With PBEsol, we obtain for the band of the Si-O stretch of OH bonded to Si (3 modes per cell) at the reacting site after the step Si-O-H* + HfCl4 → Si-O-HfCl3* + HCl (earlier: SiCl4 binds at O-H and loses Cl as HCl, then H2O replaces the grafted group's Cl with OH, releasing HCl (three times)) on (101) surface of α-cristobalite SiO₂ with 4.9 Q³ silanols/nm² (1.6 nm² surface cell) (remark: not checked against measurements; the product may have lower forms; rough, from few k-points) an infrared intensity (per cell, summed over both in-plane directions) of 360 km/mol.